Computed values

Formula, Functional, Remark, Energy of the chemisorbed state relative to the free gas molecule [eV]
single N2 on free-standing 1L 1H-MoS2 (one molecule) with a one-ring hole of three Mo and three S columns, RPBE-D3(0) on r2SCAN+rVV10 geometries, "r2SCAN+rVV10 missed its lab check on the few such cases measured; the empty sheet may be in a higher spin state; one such state, which may not be the lowest", -0.62
one N2 molecule on free-standing graphene with a divacancy, rev-vdW-DF2 on r2SCAN+rVV10 geometries, "r2SCAN+rVV10 missed its lab check on the few such cases measured; bonds of the sheet break open; one such state, which may not be the lowest", -4.75